DFT results

[SCAN] NaLiTaNbO₆ (space group R3): electron effective mass m* = 1.31 m0
[DFT-PBEsol] epsilon-tantalum nitride(10-10) (space group P-62m), 7.5 Å thick film: avg. NN distance r_NN = 2.074 Å, z_max − z_min of the slab's atomic positions = 5.582 Å, separation of the closest pair of atoms = 2.040 Å